Crystal  Symmetry  Theory  Maximum local moment m$_{max}$ [μB]  Saturation magnetization [T]  Magnitude of the spin polarization at the Fermi level [%]  Energy advantage of parallel spin alignment over the best alternative arrangement [meV per magnetic atom]
Nb2V6BeB4  I4/mcm  r2SCAN  0.43  0.00  0.00  -7.5